First-principles data

Task: estimate the r2SCAN+D3(BJ) result for NbWSSe<sub>3</sub> [#156] (biaxially strained by +1% in the (0001) plane).
Answer: lattice parameter a 3.381 angstrom, c 12.70 angstrom, density 7.210 g cm⁻³, average distance from each atom to its closest neighbor 2.527 angstrom, shortest Nb–neighbor distance in the first coordination shell 2.465 angstrom and first-shell Nb bond distance (max.) 2.596 angstrom

Task: estimate the PBE result for chromium diselenide [#205].
Answer: DOS within ~0.4 eV of E<sub>F</sub> 0.344 states/eV per atom, spin polarization around the Fermi energy 3.01 % and largest local magnetic moment (spin contribution) 2.930 μ_B

Task: estimate the HSE06 result for K2Ag2SeTe [P4mm] (+2% biaxial strain in the (001) plane, other dimensions held).
Answer: calculated VBM–CBM gap 1.22 eV

Q: What does r2SCAN0 give for Cd<sub>2</sub>SnGeO<sub>6</sub> [#146]?
A: The calculated VBM–CBM gap is 3.76 eV.

Task: estimate the LAK result for Pb2ZrTiO6 [P4/mmm] (at 7.5 GPa).
Answer: volume 13.2 Å^3/atom

Task: estimate the LDA (VWN) result for TaNbS<sub>3</sub>Se [#156].
Answer: DOS within ~0.2 eV of E<sub>F</sub> 0.839 states/eV per atom

Task: estimate the LDA result for TiSiO4 [Cmmm] (+0.5% biaxial strain in the (001) plane).
Answer: electron band mass 0.80 m₀

Task: estimate the HSEsol result for Cu2O [Pn-3m] (+1.2% biaxial strain in the (111) plane).
Answer: calculated VBM–CBM gap 2.02 eV
In experiments on unstrained Cu2O (cuprite, Pn-3m), the band gap is 2.17 eV.

Q: What does PBE give for ZrNb<sub>2</sub>N<sub>3</sub> [#12]?
A: The volume is 11.2 Å^3/atom.

Task: estimate the WC result for NaAuO [#123].
Answer: lowest Γ-point phonon frequency excluding acoustic modes (imaginary reported as negative) -130.6 1/cm

Task: estimate the PBE result for Tl<sub>2</sub>Pb<sub>2</sub>CuO<sub>6</sub> [#139] (at 5 GPa).
Answer: DOS within ~0.4 eV of E<sub>F</sub> 0.115 states/eV per atom

Task: estimate the r2SCAN+SOC result for ThSbS [#129].
Answer: heat of formation -1.54 eV per atom